Calculated properties

formula & symmetry & case & theory & remark & result & observed \\
\hline
C$_{14}$H$_4$Br$_{10}$ & P$\bar{1}$ & at 3 GPa & r2SCAN+D3(BJ) & - & calculated band gap 2.55 eV & - \\
Lu2Zn3Si & Fmmm & on the lattice of Sc2Zn3Si & HISS & - & DOS within ~0.4 eV of E$_F$ 0.372 states/eV per atom & - \\
TeSe & P1 & -0.5% uniaxial strain along [100] & rev-vdW-DF2 & doubtful: it relaxed to a cell whose proportions differ from the given one's by over 8% & calculated band gap 0.17 eV & unstrained Se0.5Te0.5 (alloy, P3121): optical gap = 0.75 eV (approximate, nominal composition, optical absorption) \\
NbO (niobium monoxide) & Pm$\bar{3}$m & - & AM05 & - & DOS within ~0.2 eV of E$_F$ 0.379 states/eV per atom & - \\